First-principles data

r2SCAN+rVV10 predicts that BaPdS2 (I41/amd) has an average volume per atom of 23 Å^3/atom.

r2SCAN predicts that Ti4Pd20AgAu11In4 (P4/mmm) has an average volume per atom of 16 Å^3/atom.

r2SCAN predicts that the (010) surface of Cu2SiSe3 (Cc) has a surface energy of 0.6 J/m2.

r2SCAN predicts that CaAu2ZrO4 (P2/c) has a magnetization M of 0.0 μB/atom.

r2SCAN+rVV10 predicts that Zn8(NH2)3(OH)2F11 (Pm) has a hole polaron level depth (ε_pol − E_VBM) of 1.88 eV and a hole self-trapping energy of 0.82 eV.

r2SCAN gives Cu28Zn12Ga11 (R3m) a shear modulus of elasticity of 65 GPa and a Young's modulus of 166 GPa.

rev-vdW-DF2 gives Li2CuP (P63/mmc) a theoretical density of 3.35 g cm⁻³, a formation energy with respect to competing phases of -53 meV/atom and a density of states at the Fermi level of 0.09 per eV per atom.

r2SCAN gives La4Cu3Si3Br (P-6m2) (remark: the magnetic order is undecided) a magnetization M of 0.1 μB/atom.

r2SCAN+rVV10 predicts that Be8BCl3F16 (Pmm2) has a hole self-trapping energy of 0.55 eV and a hole polaron level depth (ε_pol − E_VBM) of 1.55 eV.

HSE06 predicts that Ca17CuMo5ReO36 (P1) has a calculated E_gap of 1.8 eV.

r2SCAN predicts that a (10-12)-oriented surface of W2N3 (ditungsten trinitride) (P63/mcm) has a surface energy of 2.5 J/m2.

HSE06, as a correction to r2SCAN+rVV10 gives a (001)-oriented surface of V2F9 (P21/c) a HSE06-calculated ionization energy (IE) of 10.64 eV and a depth of the HSE06 conduction band edge below the vacuum level at the most stable surface of 6.61 eV.

HSEsol predicts that Sr3LuGaO6 (R-3c) has a formation enthalpy of -2.9 eV per atom.

r2SCAN predicts that Lu2Zn6Th2O6S7 (Amm2) has an average volume per atom of 18 Å^3/atom.

r2SCAN predicts that TaIr4Ge (P21/m) has a shear modulus of elasticity of 152 GPa and a Young's modulus of 391 GPa.

r2SCAN+U+rVV10 predicts that Cu2NiO4 (C2/c) has a formation enthalpy of -0.8 eV per atom.

the study of a defect (r2SCAN+rVV10, along one configuration coordinate) predicts that Pd_Ag in Ag3InSb2S6 (R3) has an acceptor-related photoluminescence bandwidth (room temperature) of 0.22 eV.

PBEsol predicts that TiSeS (Pnma) has a theoretical density of 4.30 g cm⁻³, a formation energy with respect to competing phases of 11 meV/atom and a density of states at the Fermi level of 0.24 per eV per atom.

r2SCAN gives a (112)-oriented surface of Ta4PtZn2 (I4/mmm) a surface energy of 2.3 J/m2.

r2SCAN gives Rb3PbLa4Ta5O21 (P21/m) a shear modulus of elasticity of 23 GPa and a Young's modulus of 59 GPa.

HSE06 predicts that ZrCl4 (zirconium chloride) (P21/c) has a calculated minimum direct band gap of 4.58 eV.

r2SCAN+rVV10 predicts that Sc5Se6S2 (P21) (remark: the magnetic order is undecided) has a magnetization M of 0.0 μB/atom.

r2SCAN+rVV10 predicts that Th3HfO8 (Pm-3m) has an average volume per atom of 14 Å^3/atom.

r2SCAN gives W2Pt2C (P-3m1) an average volume per atom of 14 Å^3/atom.

r2SCAN predicts that Ta2Ir5Pd (P4/mmm) has an average volume per atom of 15 Å^3/atom.

HSE06 gives Cs2Li2SeS (Pmma) an average volume per atom of 28 Å^3/atom.

r2SCAN+rVV10 gives a (110)-oriented surface of HgIn2SnSe2S4 (I41/amd) a surface energy of 0.4 J/m2.

r2SCAN+rVV10 predicts that MgCdHfTe4 (I-4) has a formation enthalpy of -0.7 eV per atom.

r2SCAN gives Mo3N2 (P63/mmc) a formation enthalpy of -0.4 eV per atom.

PBEsol predicts that a (331)-oriented surface of Ca2Pd6B (Fm-3m) has a WF of 4.0 eV.

r2SCAN predicts that K4Zn3H2F8 (I4/mmm) has a magnetization M of 0.0 μB/atom.

r2SCAN+rVV10 predicts that Ni26Bi15S16 (Pm) (remark: the magnetic order is undecided) has a maximum atomic magnetic moment μ_max of 0.64 μ_B, a μ0M of 0.01 T, an unsigned degree of spin polarisation at EF of 1 % and an energy advantage of parallel spin alignment over the best alternative arrangement of 2 meV per magnetic atom.